Relaxed structures from a DFT study of these cases:
- N on Si's site with added H near the interface of Si2N2O on Si(001)
- N on Si's site near the interface of Si2N2O on Si(001)

They can include metastable forms and reference structures, such as a clean host or a free molecule. Learned potentials proposed many of the starting structures, and made any amorphous part.

A periodic cell (H9N51O25Si160, charge +2), relaxed in r2SCAN:
245
Lattice="11.5491 0 0 0 11.5491 0 -0.0578 0.2343 28.0609" pbc="T T T"
O 7.359 7.477 0.102
N 11.325 0.234 0.17
N 3.496 3.326 0.369
Si 9.491 3.911 0.708
Si 6.541 11.477 0.663
Si 1.381 0.329 0.886
Si 5.098 3.691 0.92
Si 5.895 7.622 0.861
Si 1.367 7.76 0.909
Si 9.702 0.09 0.979
Si 10.481 7.792 0.99
Si 2.07 4.018 1.14
Si 1.898 9.794 2.047
Si 5.814 1.795 2.106
Si 9.629 5.854 2.082
Si 5.968 9.628 2.103
Si 9.529 2.054 2.244
Si 5.596 5.696 2.189
Si 9.763 9.657 2.248
Si 1.678 2.074 2.414
Si 1.927 5.971 2.37
Si 7.656 5.782 3.446
Si 3.903 9.73 3.378
Si 3.812 1.884 3.48
Si 7.632 1.956 3.584
Si 11.479 5.744 3.596
Si 7.798 9.587 3.57
Si 0.092 9.718 3.622
Si 11.363 2.006 3.736
Si 3.834 5.898 3.689
Si 3.842 3.846 4.867
Si 7.683 3.901 4.895
Si 7.708 7.663 4.917
Si 11.535 7.723 4.924
Si 3.875 7.861 4.921
Si 7.713 11.548 4.91
Si 3.838 11.562 4.886
Si 11.518 0.043 5.017
Si 11.486 3.911 5.045
Si 5.756 3.89 6.242
Si 5.771 11.568 6.25
Si 1.937 3.847 6.265
Si 9.555 3.881 6.335
Si 1.927 7.736 6.272
Si 9.621 7.683 6.327
Si 5.791 7.754 6.288
Si 1.935 11.579 6.293
Si 9.588 11.553 6.342
Si 5.778 1.963 7.604
Si 1.943 5.771 7.613
Si 5.76 5.791 7.628
Si 1.907 9.65 7.648
Si 5.792 9.672 7.646
Si 1.936 1.95 7.651
Si 9.596 1.949 7.679
Si 9.603 5.75 7.726
Si 9.598 9.628 7.687
Si 0.004 1.95 9.007
Si 3.866 1.965 8.983
Si 7.667 1.955 9.02
Si 0.041 5.705 9.021
Si 3.843 5.767 8.987
Si -0.002 9.64 9.029
Si 3.853 9.63 8.981
Si 7.678 9.657 9.048
Si 7.65 5.74 9.053
Si 0.003 7.656 10.308
Si 3.839 7.687 10.319
Si 7.664 7.694 10.341
Si 3.895 11.583 10.311
Si 3.866 3.859 10.387
Si 0.006 11.602 10.38
Si 7.699 11.609 10.393
Si 0.052 3.791 10.477
Si 7.648 3.806 10.475
Si 9.621 7.682 11.633
Si 5.742 7.619 11.679
Si 1.912 7.665 11.662
Si 1.987 11.57 11.679
Si 5.763 11.566 11.738
Si 9.632 11.613 11.74
Si 9.626 3.857 11.791
Si 5.685 3.742 11.874
Si 2.033 3.799 11.876
Si 1.906 9.627 12.939
Si 5.723 9.567 12.943
Si 9.626 9.611 12.942
Si 5.761 5.735 13.115
Si 1.908 5.812 13.12
Si 9.568 5.833 13.074
Si 2.531 1.773 13.183
Si 9.585 1.952 13.188
Si 5.525 1.782 13.32
N 3.936 1.434 14.239
H 1.2 1.837 14.19
Si 7.672 9.507 14.202
Si 3.796 9.618 14.27
Si -0.004 9.817 14.265
Si 11.484 5.986 14.4
Si 3.848 5.816 14.469
Si 7.67 5.764 14.49
Si 7.626 1.9 14.562
Si 11.277 2.035 14.935
Si 7.67 11.335 15.591
Si 3.821 11.566 15.56
Si 11.51 8.009 15.68
Si 7.58 7.746 15.753
Si 3.763 7.804 15.751
Si 7.8 3.88 15.914
Si -0.011 4.241 15.92
Si 11.389 11.43 15.993
Si 3.825 4.39 16.286
Si 5.786 10.797 16.817
Si 9.537 8.207 16.931
Si 1.835 7.937 17.093
Si 5.626 8.225 17.073
Si 9.331 11.098 17.203
Si 1.852 11.207 17.201
Si 5.91 3.712 17.27
Si 9.704 4.419 17.379
Si 1.769 4.763 17.408
N 1.96 9.544 17.94
O 9.277 1.009 17.993
N 1.635 6.407 18.064
N 9.075 9.576 18.064
N 6.065 2.244 18.28
H 10.099 3.328 18.293
O 5.311 7.311 18.438
N 1.974 0.737 18.548
O 1.514 3.574 18.513
Si 9.756 6.593 18.517
N 6.325 4.74 18.647
Si 6.138 0.536 18.716
N 8.24 7.159 19.12
Si 1.745 2.26 19.426
Si 5.502 6.024 19.442
Si 8.85 1.48 19.483
Si 6.646 3.303 19.533
Si 8.275 8.856 19.501
N 4.852 11.237 19.584
Si 3.324 0.389 19.703
Si 1.091 6.626 19.732
N 10.99 7.076 19.687
Si 1.654 9.523 19.661
N 7.489 0.506 19.857
O 6.794 9.413 19.908
N 3.385 2.092 19.969
N 8.248 3.043 19.962
N 4.104 5.173 19.992
H 7.903 6.683 19.954
O 0.061 9.684 19.958
N 2.093 7.98 20.338
O 10.132 1.193 20.429
N 2.489 10.702 20.589
Si 4.121 3.449 20.68
Si 10.832 8.465 20.726
Si 5.503 10.042 20.747
N 1.334 5.356 20.788
O 6.263 6.515 20.844
N 0.812 2.521 20.928
O 5.714 3.165 20.866
N 9.21 8.831 20.951
Si 2.996 5.51 21.245
N 4.717 8.626 21.428
Si 7.489 0.369 21.586
Si 10.85 2.09 21.585
Si 8.444 3.3 21.684
O 10.057 3.524 21.77
Si 1.333 3.937 21.791
Si 3.068 8.173 21.814
N 3.051 3.917 21.876
N 6.019 11.172 21.974
H 7.708 4.481 22.111
Si 5.894 7.489 22.125
O -0.024 8.279 22.184
Si 2.41 10.824 22.274
N 8.708 11.012 22.333
N 8.039 1.804 22.478
N 3.047 6.622 22.515
Si 8.67 9.33 22.497
O 3.608 0.229 22.688
N 7.148 8.523 22.754
O 1.061 11.455 22.842
N 2.592 9.307 22.987
Si 5.123 0.357 23.21
N 10.747 1.455 23.21
Si 9.133 0.747 23.409
N 5.166 2.068 23.381
H 6.047 2.561 23.438
N 0.801 4.286 23.434
N 5.371 6.415 23.468
H 6.76 8.875 23.632
Si 11.095 8.113 23.747
Si 0.807 1.116 23.893
O 7.935 6.089 23.852
N 10.532 6.53 23.919
N 9.721 9.152 23.92
N 2.195 2.153 23.957
Si 3.766 6.002 23.994
Si 3.87 2.632 24.305
N 3.49 4.341 24.441
Si 11.311 5.131 24.417
Si 6.52 5.988 24.612
Si 2.196 9.398 24.649
Si 1.885 3.706 24.672
Si 9.203 5.974 24.804
N 0.878 8.251 24.843
N 5.389 11.373 24.801
N 8.513 11.591 24.901
N 9.864 4.381 25.003
H 1.792 10.737 24.955
H 5.208 10.423 25.101
O 6.545 4.486 25.223
Si 9.194 10.059 25.287
N 3.201 6.812 25.407
O 0.558 0.742 25.453
O 3.453 9.321 25.747
O 6.427 7.131 25.777
N 0.668 5.554 25.867
Si 1.505 7.01 25.871
N 4.121 2.088 25.969
Si 5.407 0.98 26.067
N 6.852 1.965 26.147
O 8.066 9.217 26.118
O 8.916 6.713 26.225
N 9.785 1.761 26.327
N 1.63 3.259 26.337
O 10.404 10.513 26.286
Si 8.251 0.999 26.367
Si 9.753 3.459 26.432
Si 10.97 0.499 26.541
Si 6.866 3.635 26.594
Si 7.696 7.724 26.6
Si 3.548 7.963 26.653
Si 2.934 2.438 27.142
Si 0.791 4.439 27.254
N 8.361 3.9 27.359
N 1.984 7.686 27.393
O 5.446 11.652 27.453
O 5.77 4.238 27.579
H 10.025 8.165 27.638
N 10.781 4.001 27.686
O 4.71 8.025 27.741
O 2.401 1.015 27.784
N 8.141 0.289 28.004

A periodic cell (H9N51O25Si160, charge +1, net moment 1 μB), relaxed in r2SCAN:
245
Lattice="11.5491 0 0 0 11.5491 0 -0.0578 0.2343 28.0609" pbc="T T T"
O 7.354 7.476 0.1
N 11.328 0.231 0.17
N 3.5 3.342 0.361
Si 9.491 3.919 0.717
Si 6.543 11.49 0.676
Si 1.38 0.34 0.897
Si 5.098 3.706 0.928
Si 5.896 7.635 0.867
Si 1.366 7.772 0.904
Si 9.703 0.109 0.983
Si 10.476 7.823 0.993
Si 2.074 4.036 1.136
Si 1.901 9.816 2.045
Si 5.816 1.823 2.121
Si 9.623 5.886 2.084
Si 5.965 9.654 2.107
Si 5.592 5.724 2.202
Si 9.528 2.079 2.254
Si 9.762 9.691 2.258
Si 1.673 2.103 2.417
Si 1.919 5.994 2.374
Si 3.901 9.784 3.38
Si 3.807 1.943 3.492
Si 7.654 5.846 3.461
Si 7.629 2.019 3.598
Si 11.468 5.811 3.611
Si 7.791 9.651 3.574
Si 0.096 9.779 3.621
Si 11.361 2.074 3.746
Si 3.827 5.959 3.696
Si 3.835 0.073 4.893
Si 7.706 0.065 4.921
Si 3.835 3.913 4.88
Si 7.679 3.97 4.911
Si 7.698 7.747 4.929
Si 11.528 7.808 4.934
Si 3.868 7.931 4.927
Si 11.517 0.11 5.019
Si 11.476 3.981 5.06
Si 1.931 0.117 6.299
Si 5.764 0.107 6.261
Si 9.585 0.098 6.345
Si 1.929 3.937 6.279
Si 5.749 3.978 6.256
Si 1.92 7.838 6.279
Si 9.609 7.822 6.335
Si 5.781 7.856 6.303
Si 9.546 3.977 6.358
Si 5.767 2.053 7.619
Si 1.933 5.88 7.61
Si 5.749 5.895 7.633
Si 1.929 2.039 7.66
Si 9.59 2.035 7.692
Si 9.594 5.895 7.7
Si 1.9 9.752 7.668
Si 5.776 9.777 7.675
Si 9.588 9.763 7.739
Si -0.003 2.05 9.015
Si 3.855 2.08 8.998
Si 7.657 2.057 9.032
Si 0.014 5.861 8.993
Si 3.828 5.894 8.988
Si 7.656 5.892 9.034
Si 3.837 9.778 9.014
Si 0.007 9.791 9.071
Si 7.65 9.82 9.099
Si 0.014 7.794 10.323
Si 3.833 7.821 10.321
Si 3.845 0.177 10.366
Si -0.002 3.952 10.399
Si 3.823 3.991 10.377
Si 7.673 3.955 10.416
Si 7.662 7.836 10.352
Si 0.041 0.197 10.455
Si 7.625 0.219 10.494
Si 9.623 7.778 11.64
Si 5.736 7.825 11.686
Si 1.926 7.862 11.683
Si 9.623 0.167 11.758
Si 2.017 0.311 11.827
Si 9.621 3.921 11.768
Si 1.914 4.002 11.781
Si 5.725 3.984 11.759
Si 5.646 0.267 11.87
Si 9.586 5.891 13.043
Si 9.636 9.701 12.957
Si 1.936 9.83 12.97
Si 5.698 9.754 12.997
Si 5.771 5.913 13.071
Si 1.936 5.964 13.077
Si 9.655 2.025 13.212
Si 2.22 2.239 13.348
Si 5.404 2.24 13.326
N 3.808 2.647 14.184
Si 7.674 9.559 14.209
Si 0.022 9.857 14.286
Si 7.688 5.78 14.447
Si 3.873 5.86 14.446
Si 11.509 6.017 14.367
Si 3.79 9.684 14.36
Si 7.605 1.971 14.535
Si 0.106 2.081 14.702
Si 7.627 11.377 15.6
H 3.937 1.082 15.732
Si 3.843 3.837 15.66
Si 7.623 7.736 15.713
Si 3.796 7.788 15.736
Si -0.007 8.006 15.651
Si -0.031 4.211 15.827
Si 7.817 3.898 15.904
Si 11.472 11.517 15.947
Si 3.841 11.207 16.112
Si 9.575 8.226 16.898
Si 5.916 10.549 16.971
Si 5.862 3.545 17.137
Si 1.857 7.815 17.085
Si 5.69 8.102 17.068
Si 1.797 4.575 17.246
Si 9.369 11.129 17.152
Si 9.728 4.419 17.317
Si 1.81 11.018 17.306
O 9.27 1.012 17.985
N 1.711 6.235 17.998
N 1.853 9.363 18.007
N 9.109 9.593 18.038
N 6.076 2.106 18.211
H 10.098 3.345 18.264
O 1.541 3.444 18.426
Si 9.778 6.574 18.448
O 5.322 7.21 18.428
N 6.201 4.607 18.544
N 1.916 0.601 18.621
Si 6.16 0.424 18.734
N 8.262 7.146 19.062
Si 1.724 2.163 19.402
Si 6.603 3.203 19.449
Si 5.475 5.909 19.405
Si 8.833 1.443 19.474
Si 8.308 8.837 19.474
N 11.037 7.016 19.623
N 4.854 11.167 19.614
Si 3.311 0.297 19.721
Si 1.129 6.502 19.667
Si 1.648 9.397 19.711
N 7.497 0.447 19.875
N 8.21 3.002 19.931
H 7.896 6.661 19.878
O 6.822 9.355 19.94
N 3.362 2.007 19.96
N 4.087 5.093 20.005
O 0.078 9.626 20.059
N 2.111 7.854 20.344
O 10.109 1.147 20.425
N 2.526 10.574 20.613
Si 4.101 3.368 20.661
Si 10.851 8.358 20.727
O 5.696 3.065 20.805
N 1.333 5.266 20.776
O 6.272 6.407 20.804
Si 5.511 9.966 20.76
N 0.793 2.461 20.912
N 9.233 8.752 20.938
Si 2.987 5.43 21.258
N 4.732 8.534 21.427
Si 7.487 0.303 21.591
Si 10.83 2.046 21.571
Si 8.406 3.244 21.656
O 10.021 3.471 21.755
Si 1.329 3.859 21.781
Si 3.079 8.085 21.815
N 3.046 3.831 21.881
N 6.022 11.097 21.995
H 7.665 4.412 22.109
Si 5.918 7.394 22.087
O -0.021 8.147 22.19
Si 2.419 10.74 22.285
N 8.71 10.948 22.334
N 8.03 1.745 22.47
N 3.041 6.54 22.53
Si 8.685 9.263 22.479
N 7.173 8.431 22.728
O 3.606 11.699 22.723
O 1.067 11.389 22.837
N 2.599 9.221 22.991
Si 5.127 0.296 23.221
N 10.747 1.403 23.197
Si 9.133 0.696 23.396
N 5.162 2.01 23.377
H 6.042 2.507 23.419
N 0.791 4.225 23.431
N 5.38 6.349 23.457
H 6.779 8.761 23.611
Si 11.099 8.053 23.753
Si 0.804 1.056 23.879
O 7.944 6.036 23.87
N 10.527 6.479 23.944
N 9.735 9.108 23.916
N 2.192 2.094 23.961
Si 3.773 5.944 23.999
Si 3.867 2.583 24.297
N 3.484 4.288 24.444
Si 11.311 5.079 24.419
Si 6.522 5.945 24.613
Si 2.2 9.339 24.646
Si 1.878 3.649 24.667
Si 9.206 5.926 24.831
N 5.401 11.338 24.823
N 0.878 8.203 24.853
H 1.798 10.683 24.94
N 8.521 11.557 24.9
N 9.868 4.335 25.021
H 5.228 10.389 25.13
O 6.538 4.448 25.232
Si 9.202 10.022 25.278
O 0.553 0.689 25.443
N 3.213 6.765 25.417
O 3.458 9.281 25.744
O 6.426 7.094 25.774
N 0.67 5.516 25.867
Si 1.513 6.967 25.876
N 4.123 2.063 25.971
Si 5.411 0.959 26.073
N 6.857 1.941 26.148
O 8.066 9.18 26.1
O 8.912 6.674 26.247
N 9.789 1.728 26.33
N 1.623 3.221 26.341
O 10.399 10.478 26.296
Si 8.254 0.971 26.362
Si 10.972 0.465 26.542
Si 9.758 3.422 26.452
Si 6.87 3.609 26.604
Si 7.692 7.694 26.599
Si 3.554 7.928 26.654
Si 2.942 2.431 27.146
Si 0.792 4.412 27.253
N 8.365 3.874 27.37
N 1.989 7.657 27.396
O 5.442 11.652 27.471
O 5.785 4.231 27.591
H 10.008 8.198 27.645
N 10.784 3.979 27.702
O 4.713 8.019 27.744
O 2.415 1.014 27.805
N 8.141 0.287 28.011

A periodic cell (H9N51O25Si160), relaxed in r2SCAN:
245
Lattice="11.5491 0 0 0 11.5491 0 -0.0578 0.2343 28.0609" pbc="T T T"
O 7.334 7.496 0.103
N 11.361 0.224 0.169
N 3.539 3.258 0.351
Si 9.527 3.932 0.742
Si 6.559 11.474 0.685
Si 1.423 0.273 0.893
Si 5.122 3.672 0.944
Si 5.865 7.615 0.867
Si 1.368 7.689 0.903
Si 9.736 0.085 1.002
Si 10.488 7.778 1.004
Si 2.119 3.958 1.153
Si 1.915 9.738 2.038
Si 5.849 1.784 2.12
Si 9.636 5.856 2.115
Si 5.969 9.62 2.106
Si 5.592 5.688 2.201
Si 9.568 2.05 2.253
Si 9.777 9.648 2.26
Si 1.711 2.019 2.42
Si 1.943 5.92 2.375
Si 3.91 9.712 3.394
Si 3.842 1.874 3.503
Si 7.653 5.774 3.466
Si 7.665 1.95 3.6
Si 11.495 5.721 3.616
Si 7.804 9.573 3.578
Si 0.11 9.69 3.631
Si 3.84 5.885 3.711
Si 11.396 1.991 3.752
Si 3.858 3.835 4.888
Si 7.692 3.891 4.913
Si 0.001 7.704 4.94
Si 7.709 7.655 4.934
Si 3.885 7.847 4.938
Si 3.85 11.546 4.903
Si 7.726 11.536 4.922
Si 11.534 11.57 5.028
Si 11.5 3.892 5.065
Si 1.952 3.838 6.287
Si 5.768 3.88 6.271
Si 1.939 7.724 6.292
Si 5.796 7.737 6.316
Si 9.626 7.665 6.342
Si 1.946 11.566 6.315
Si 5.784 11.553 6.272
Si 9.564 3.871 6.354
Si 9.6 11.535 6.359
Si 5.785 1.951 7.631
Si 1.958 5.763 7.634
Si 1.944 1.943 7.67
Si 9.602 1.94 7.697
Si 5.767 5.778 7.666
Si 1.913 9.634 7.67
Si 9.599 9.608 7.707
Si 5.791 9.655 7.674
Si 9.61 5.74 7.751
Si 0.009 1.948 9.023
Si 7.675 1.944 9.049
Si 3.869 1.956 9.013
Si 0.052 5.696 9.039
Si 3.845 5.751 9.027
Si 0.001 9.625 9.046
Si 3.852 9.625 9.017
Si 7.66 5.727 9.095
Si 7.679 9.635 9.076
Si 0.016 7.643 10.334
Si 3.856 11.579 10.345
Si 3.84 3.845 10.433
Si 3.841 7.675 10.356
Si 7.679 7.678 10.394
Si 0.006 11.591 10.379
Si 7.693 11.59 10.413
Si 0.062 3.795 10.497
Si 7.652 3.793 10.522
Si 5.746 7.601 11.725
Si 1.917 7.653 11.705
Si 9.649 7.655 11.683
Si 1.951 11.631 11.717
Si 5.743 11.568 11.743
Si 9.639 11.619 11.738
Si 9.646 3.839 11.821
Si 5.668 3.736 11.908
Si 2.009 3.762 11.934
Si 9.68 9.62 12.947
Si 1.889 9.655 12.926
Si 5.718 9.576 12.953
Si 9.632 5.804 13.142
Si 9.702 1.928 13.208
Si 5.749 5.717 13.182
Si 1.899 5.794 13.161
Si 5.451 1.772 13.334
Si 2.233 1.783 13.379
N 3.859 1.413 14.204
Si 7.705 9.531 14.158
Si 3.772 9.656 14.264
Si 0.03 9.795 14.329
Si 7.673 1.929 14.528
Si 7.702 5.727 14.52
Si -0.022 5.847 14.535
Si 3.822 5.834 14.534
Si 0.105 2.044 14.73
Si 7.739 11.367 15.541
Si 3.817 11.623 15.514
Si 7.64 7.77 15.692
Si 3.776 7.852 15.717
Si 0.008 7.956 15.703
Si 7.911 3.849 15.976
Si 0.332 4.086 16.026
Si 11.467 11.517 15.974
H 3.196 2.976 16.104
Si 3.815 4.3 16.317
Si 5.825 10.878 16.717
Si 9.57 8.221 16.921
Si 5.694 8.351 16.937
Si 1.884 7.982 17.121
Si 5.933 3.739 17.216
Si 9.38 11.134 17.178
Si 1.916 11.28 17.207
Si 9.92 4.37 17.32
O 9.219 1.041 17.986
N 1.99 9.613 17.985
N 1.72 6.511 18.146
N 9.093 9.597 18.062
Si 2.788 5.114 18.243
N 5.942 2.284 18.34
H 10.079 3.373 18.415
O 5.474 7.501 18.355
Si 9.762 6.573 18.474
N 2.138 0.805 18.603
N 6.245 4.8 18.631
Si 6.106 0.559 18.657
O 2.149 3.657 18.783
N 8.259 7.147 19.142
Si 5.486 6.178 19.303
Si 8.777 1.552 19.449
Si 6.498 3.388 19.545
Si 8.298 8.855 19.472
N 4.857 11.117 19.478
Si 1.97 2.272 19.587
N 3.867 5.66 19.585
Si 1.059 6.705 19.741
N 10.971 7.129 19.682
Si 1.627 9.541 19.677
Si 3.343 0.234 19.752
N 7.44 0.534 19.842
N 8.114 3.083 19.975
H 7.952 6.672 19.986
O 6.83 9.397 19.963
O 0.043 9.76 19.998
O 10.05 1.273 20.429
N 2.016 8.033 20.396
N 3.394 1.75 20.485
N 1.363 5.404 20.749
Si 10.822 8.506 20.72
Si 5.489 10.012 20.68
N 2.511 10.624 20.677
O 6.133 6.497 20.812
N 0.797 2.594 20.92
O 5.63 3.344 20.932
N 9.208 8.879 20.949
Si 3.072 5.518 21.072
N 4.689 8.652 21.433
Si 7.43 0.399 21.549
Si 10.816 2.166 21.548
Si 4.214 2.795 21.476
Si 8.367 3.334 21.668
Si 1.341 4.018 21.742
O 9.982 3.571 21.763
N 3.091 3.978 21.77
Si 3.038 8.174 21.799
N 5.92 11.223 21.903
Si 5.852 7.491 22.093
H 7.656 4.507 22.153
O 11.483 8.285 22.199
Si 2.337 10.761 22.345
N 3.122 6.586 22.411
N 8.601 11.035 22.363
N 7.939 1.836 22.487
Si 8.632 9.344 22.478
N 7.132 8.496 22.743
O 1 11.486 22.825
N 2.509 9.232 23.03
O 3.506 11.631 23.013
N 4.874 2.143 23.078
Si 5.061 0.308 23.176
N 10.68 1.5 23.181
H 5.792 2.586 23.217
Si 9.065 0.79 23.393
N 0.779 4.339 23.357
N 5.381 6.408 23.459
Si 11.053 8.123 23.749
H 6.826 8.679 23.699
Si 0.728 1.16 23.861
N 2.082 2.242 23.927
Si 3.767 6.008 23.923
O 7.925 6.106 23.874
N 10.488 6.545 23.938
N 9.688 9.181 23.916
Si 3.7 2.635 24.328
Si 11.256 5.119 24.328
N 3.454 4.356 24.438
Si 6.507 6.009 24.622
Si 1.798 3.853 24.729
Si 2.125 9.358 24.688
H 6.553 11.097 24.697
N 5.633 11.535 24.716
Si 9.18 5.986 24.836
N 0.811 8.198 24.881
H 1.625 10.675 24.932
N 8.502 11.63 24.931
N 9.845 4.391 25.006
O 6.54 4.511 25.249
N 3.204 6.854 25.325
Si 9.197 10.087 25.29
O 0.538 0.765 25.423
N 0.812 5.383 25.716
Si 1.519 6.94 25.819
O 6.421 7.17 25.768
O 3.336 9.355 25.828
N 4.117 2.008 25.891
Si 5.478 1.01 26.077
O 8.063 9.245 26.121
N 6.888 2.019 26.196
O 8.9 6.732 26.249
O 10.412 10.534 26.276
Si 8.283 1.039 26.421
N 9.813 1.791 26.358
N 1.658 3.183 26.36
Si 9.767 3.49 26.45
Si 10.992 0.514 26.553
Si 6.895 3.687 26.629
Si 7.682 7.754 26.611
Si 3.518 7.953 26.643
Si 2.956 2.369 27.145
Si 0.843 4.378 27.273
N 8.39 3.945 27.383
N 1.97 7.551 27.376
O 5.492 11.667 27.435
O 5.782 4.27 27.6
N 10.804 4.067 27.677
O 4.681 7.997 27.731
H 10.029 8.154 27.652
O 2.449 0.938 27.773
N 8.166 0.297 28.021

A periodic cell (H9N51O25Si160, charge -1, net moment 1 μB), relaxed in r2SCAN:
245
Lattice="11.5491 0 0 0 11.5491 0 -0.0578 0.2343 28.0609" pbc="T T T"
O 7.357 7.468 0.11
N 11.325 0.232 0.17
N 3.501 3.334 0.359
Si 9.492 3.909 0.718
Si 6.536 11.484 0.675
Si 1.381 0.334 0.893
Si 5.101 3.699 0.922
Si 5.892 7.626 0.868
Si 1.366 7.768 0.91
Si 9.699 0.1 0.983
Si 10.482 7.807 0.985
Si 2.075 4.024 1.14
Si 1.901 9.811 2.032
Si 5.818 1.812 2.104
Si 9.624 5.869 2.067
Si 5.963 9.644 2.093
Si 9.527 2.063 2.247
Si 5.587 5.707 2.185
Si 9.758 9.675 2.239
Si 1.673 2.088 2.411
Si 1.925 5.981 2.362
Si 7.65 5.814 3.435
Si 3.9 9.761 3.37
Si 3.81 1.921 3.481
Si 7.628 1.993 3.588
Si 11.473 5.775 3.585
Si 7.791 9.623 3.556
Si 0.093 9.753 3.602
Si 11.36 2.045 3.738
Si 3.828 5.931 3.686
Si 3.834 0.047 4.877
Si 3.837 3.886 4.865
Si 7.68 3.943 4.889
Si 7.693 7.708 4.891
Si 11.534 7.769 4.892
Si 3.871 7.902 4.904
Si 7.705 11.583 4.901
Si 11.514 0.076 5.002
Si 11.477 3.953 5.04
Si 5.766 0.064 6.244
Si 5.752 3.946 6.239
Si 1.918 7.793 6.245
Si 1.928 0.074 6.282
Si 1.929 3.902 6.261
Si 9.547 3.945 6.335
Si 5.785 7.811 6.272
Si 9.612 7.756 6.276
Si 9.583 11.597 6.327
Si 1.927 2.001 7.635
Si 5.773 2.015 7.591
Si 1.934 5.845 7.589
Si 5.754 5.861 7.613
Si 1.895 9.696 7.634
Si 5.78 9.722 7.644
Si 9.59 1.999 7.656
Si 9.597 5.859 7.678
Si 9.586 9.673 7.672
Si -0.01 2.002 8.985
Si 3.857 2.029 8.966
Si 7.667 2.009 9
Si 0.015 5.82 8.977
Si 3.83 5.86 8.961
Si 7.663 5.856 9.016
Si -0.015 9.694 9.014
Si 3.837 9.7 8.974
Si 7.672 9.716 9.043
Si 3.849 0.101 10.3
Si 3.829 3.955 10.334
Si 0.018 7.736 10.332
Si 3.832 7.767 10.324
Si -0.009 0.098 10.358
Si 7.685 0.115 10.388
Si -0.003 3.907 10.377
Si 7.69 3.917 10.383
Si 7.644 7.773 10.372
Si 9.621 7.736 11.644
Si 9.626 0.118 11.731
Si 1.946 0.159 11.675
Si 5.739 3.934 11.704
Si 1.924 3.954 11.739
Si 5.712 7.74 11.726
Si 1.937 7.789 11.708
Si 5.734 11.643 11.705
Si 9.625 3.887 11.759
Si 5.506 2.031 13.047
Si 5.67 9.694 13.01
Si 9.63 9.667 12.956
Si 1.949 9.775 12.974
Si 2.184 2.048 13.103
Si 5.734 5.811 13.113
Si 1.941 5.884 13.105
Si 9.587 5.854 13.056
Si 9.67 1.987 13.199
N 3.857 2.099 13.712
Si 7.662 9.55 14.208
Si 0.02 9.843 14.272
Si 11.511 5.989 14.386
Si 3.778 9.771 14.428
Si 7.589 1.936 14.481
Si 3.847 5.793 14.532
Si 7.677 5.769 14.452
H 3.863 1.636 14.65
Si 0.157 2.05 14.654
Si 7.614 11.373 15.604
Si 7.602 7.735 15.723
Si 3.778 7.812 15.721
Si -0.003 8.006 15.655
Si 7.779 3.876 15.881
Si 0.052 4.187 15.851
Si 11.489 11.512 15.935
Si 3.827 11.49 16.022
Si 3.79 4.156 16.227
Si 9.568 8.229 16.894
Si 5.826 10.632 16.928
Si 1.852 7.871 17.105
Si 5.661 8.142 17.071
Si 9.371 11.139 17.139
Si 5.875 3.67 17.244
Si 9.735 4.408 17.279
Si 1.865 11.076 17.27
Si 1.806 4.687 17.378
O 9.295 1.01 18.007
N 1.864 9.421 18.019
N 9.106 9.602 18.039
N 1.649 6.337 18.071
N 6.09 2.185 18.275
H 10.051 3.354 18.266
O 5.323 7.244 18.449
O 1.481 3.52 18.521
Si 9.768 6.586 18.451
N 1.909 0.645 18.631
Si 6.155 0.479 18.72
N 6.327 4.68 18.653
N 8.256 7.164 19.075
Si 1.722 2.2 19.418
Si 5.509 5.96 19.435
Si 8.853 1.447 19.491
Si 6.646 3.246 19.518
Si 8.294 8.859 19.464
N 4.853 11.215 19.624
Si 3.307 0.34 19.714
Si 1.091 6.569 19.713
N 10.994 7.043 19.673
Si 1.634 9.453 19.711
N 7.501 0.467 19.883
H 7.91 6.683 19.901
O 6.809 9.38 19.943
N 3.366 2.048 19.971
N 8.247 3.003 19.983
N 4.11 5.129 20.015
O 0.06 9.666 20.071
N 2.085 7.913 20.378
O 10.122 1.157 20.46
N 2.52 10.621 20.623
Si 4.115 3.404 20.669
Si 10.824 8.403 20.736
N 1.33 5.314 20.803
O 6.275 6.467 20.847
Si 5.504 10.008 20.75
O 5.707 3.104 20.859
N 9.206 8.788 20.948
N 0.806 2.481 20.951
Si 2.993 5.467 21.252
N 4.721 8.585 21.446
Si 7.491 0.331 21.595
Si 10.845 2.061 21.599
Si 8.432 3.258 21.692
O 10.044 3.489 21.805
Si 1.335 3.896 21.789
Si 3.069 8.125 21.824
N 3.052 3.871 21.886
N 6.027 11.126 22
H 7.691 4.431 22.135
Si 5.904 7.449 22.112
O -0.041 8.193 22.202
Si 2.419 10.772 22.291
N 8.71 10.974 22.35
N 8.032 1.766 22.503
N 3.048 6.575 22.532
Si 8.671 9.291 22.488
O 3.607 11.722 22.746
N 7.157 8.475 22.764
O 1.07 11.412 22.86
N 2.589 9.255 23.007
Si 5.133 0.314 23.225
N 10.748 1.416 23.226
Si 9.131 0.713 23.416
N 5.171 2.025 23.396
H 6.046 2.531 23.399
N 0.803 4.255 23.448
N 5.376 6.383 23.475
H 6.763 8.829 23.636
Si 11.089 8.073 23.759
Si 0.808 1.08 23.896
O 7.943 6.059 23.871
N 10.528 6.494 23.948
N 9.721 9.119 23.928
N 2.198 2.115 23.968
Si 3.771 5.968 23.998
Si 3.873 2.601 24.302
Si 11.314 5.097 24.431
N 3.494 4.308 24.451
Si 6.522 5.964 24.616
Si 1.888 3.668 24.671
Si 2.188 9.36 24.657
Si 9.205 5.937 24.828
N 5.403 11.345 24.825
N 0.87 8.218 24.861
N 8.512 11.562 24.914
N 9.867 4.346 25.02
H 1.775 10.694 24.975
H 5.203 10.402 25.132
O 6.548 4.461 25.226
Si 9.198 10.031 25.289
N 3.203 6.779 25.418
O 0.563 0.716 25.462
O 3.454 9.294 25.749
O 6.432 7.103 25.786
N 0.657 5.537 25.887
Si 1.506 6.982 25.883
N 4.123 2.071 25.974
Si 5.41 0.967 26.073
N 6.854 1.949 26.15
O 8.072 9.188 26.125
O 8.914 6.678 26.248
N 9.785 1.734 26.328
N 1.628 3.241 26.34
O 10.408 10.488 26.29
Si 8.249 0.976 26.372
Si 9.755 3.428 26.448
Si 10.971 0.476 26.547
Si 6.87 3.617 26.599
Si 7.698 7.698 26.611
Si 3.549 7.939 26.655
Si 2.939 2.434 27.146
Si 0.791 4.419 27.261
N 8.364 3.879 27.366
N 1.989 7.669 27.398
O 5.439 11.652 27.465
O 5.778 4.238 27.578
H 10.03 8.181 27.631
N 10.783 3.974 27.698
O 4.716 8.019 27.735
O 2.406 1.013 27.79
N 8.136 0.285 28.007
